1. RbInMo2O8 in P-3m1, S substituting for O (1-fold site), 1 in 24: PBEsol+DMFT largest persistent d-electron local moment in the paramagnet 0.000 μB, largest instantaneous d-shell magnetic moment 1.617 μB
2. tetragonal CrB in I41/amd: PBEsol+DMFT largest persistent d-electron local moment in the paramagnet 0.165 μB, largest instantaneous d-shell magnetic moment 1.868 μB, mass enhancement m*/m 1.230
3. CuTiZr, (110) slab, approximately 9 Å thick: PBEsol+DMFT largest persistent d-electron local moment in the paramagnet 0.523 μB, largest instantaneous d-shell magnetic moment 1.750 μB, mass enhancement m*/m 1.189
4. Fe4TaHf in F-43m, #216, Zn_Fe defect, on 1 of 16 sublattice sites: PBEsol+DMFT largest persistent d-electron local moment in the paramagnet 0.924 μB, largest instantaneous d-shell magnetic moment 2.011 μB
5. SnVS3Se in Ima2, #46, Cl_Se defect, doped with 16.7% chlorine: PBEsol+DMFT largest persistent d-electron local moment in the paramagnet 1.312 μB, largest instantaneous d-shell magnetic moment 2.078 μB
6. CuCa2O3 in Immm, #71, (1 0 0)-oriented surface, 6.5 Å slab: PBEsol+DMFT largest persistent d-electron local moment in the paramagnet 0.182 μB, largest instantaneous d-shell magnetic moment 0.888 μB, mass enhancement m*/m 1.210
7. Rh2O3(II)-type Fe2O3, (1 0 0)-oriented surface, 13.8 Å slab: PBEsol+DMFT largest persistent d-electron local moment in the paramagnet 4.749 μB, largest instantaneous d-shell magnetic moment 4.772 μB
8. Pt4Co2Fe3 in C2/m, #12, (1 0 0)-oriented surface, 7.9 Å slab: PBEsol+DMFT largest persistent d-electron local moment in the paramagnet 2.846 μB, largest instantaneous d-shell magnetic moment 2.980 μB
9. Ti15Te10Br2 in Cm, close pair: PBEsol+DMFT largest persistent d-electron local moment in the paramagnet 0.388 μB, largest instantaneous d-shell magnetic moment 1.750 μB
10. SrNb5O8 in P4/m: PBEsol+DMFT largest persistent d-electron local moment in the paramagnet 0.053 μB, largest instantaneous d-shell magnetic moment 1.540 μB
11. Al2Fe6B in P-62m, #189, neutral B_Al defect, 27-site supercell: PBEsol+DMFT largest persistent d-electron local moment in the paramagnet 1.789 μB, largest instantaneous d-shell magnetic moment 2.297 μB
12. Ni9PtMn2 in Cmmm, #65, neutral Pt_Ni defect (site 4 of 4), 24-site supercell: PBEsol+DMFT largest persistent d-electron local moment in the paramagnet 3.543 μB, largest instantaneous d-shell magnetic moment 3.701 μB
13. MnAg3F7 in Cm, #8: PBEsol+DMFT largest persistent d-electron local moment in the paramagnet 2.954 μB, largest instantaneous d-shell magnetic moment 3.068 μB
14. BaLaTi2O6 in P4/mmm, Hf substituting for Ba, 1 in 4: PBEsol+DMFT largest persistent d-electron local moment in the paramagnet 0.247 μB, largest instantaneous d-shell magnetic moment 1.285 μB
15. Cr2MnGeTe6 in R3, #146, Pb_Cr defect (site 1 of 2), on 1 of 6 sublattice sites: PBEsol+DMFT largest persistent d-electron local moment in the paramagnet 3.325 μB, largest instantaneous d-shell magnetic moment 3.560 μB
16. CrCo4 in I4/m, (110) surface, 3.9 Å film: PBEsol+DMFT largest persistent d-electron local moment in the paramagnet 1.080 μB, largest instantaneous d-shell magnetic moment 2.336 μB, mass enhancement m*/m 2.501
17. CoNi2B in Cmcm: PBEsol+DMFT largest persistent d-electron local moment in the paramagnet 0.597 μB, largest instantaneous d-shell magnetic moment 1.523 μB, mass enhancement m*/m 1.833
18. MnTiO4 in P2/c, #13, neutral Mn_Ti defect, 24-site supercell: PBEsol+DMFT (remark: not the ground state) largest persistent d-electron local moment in the paramagnet 2.944 μB, largest instantaneous d-shell magnetic moment 3.145 μB
19. Al8NiSc2 in P4/mmm, #123, Ti_Sc defect, on 1 of 8 sublattice sites: PBEsol+DMFT largest persistent d-electron local moment in the paramagnet 0.123 μB, largest instantaneous d-shell magnetic moment 1.657 μB
20. Ru: PBEsol+DMFT largest persistent d-electron local moment in the paramagnet 0.095 μB, largest instantaneous d-shell magnetic moment 1.585 μB, mass enhancement m*/m 1.186
21. Pd3Co5 in I4/mmm, #139, Ni_Co defect (next to 8 Co and 4 Pd), doped with 20% nickel: PBEsol+DMFT largest persistent d-electron local moment in the paramagnet 1.649 μB, largest instantaneous d-shell magnetic moment 1.893 μB
22. ordered Hf0.5Ti0.5Si in C2, #5: PBEsol+DMFT largest persistent d-electron local moment in the paramagnet 0.103 μB, largest instantaneous d-shell magnetic moment 1.625 μB, mass enhancement m*/m 1.095
23. Al8Rh2Ir in P1, #1, neutral V_Al defect (site 4 of 8), 33-site supercell: PBEsol+DMFT largest persistent d-electron local moment in the paramagnet 0.044 μB, largest instantaneous d-shell magnetic moment 1.116 μB
24. NbTeBr3 in P2/c, #13, neutral V_Nb defect, 40-site supercell: PBEsol+DMFT largest persistent d-electron local moment in the paramagnet 0.404 μB, largest instantaneous d-shell magnetic moment 1.650 μB